amorphous InGaZnO4 (cooled at 3 K/ps), O atom (bonded to 2 Ga and 1 Zn; 3.83 Å from the defect) at an O vacancy holding two H (charge 0; as two H on metals; the missing O was bonded to 2 In and 2 Zn; nearest metals In at 2.0 Å, Zn at 2.0 Å, Zn at 2.2 Å, In at 2.7 Å and Ga at 3.3 Å)
functional: HSE06 on r²SCAN geometries
remark: such values missed their lab check; a learned potential made the glass
¹⁷O quadrupole coupling constant (C_Q): 4.83 MHz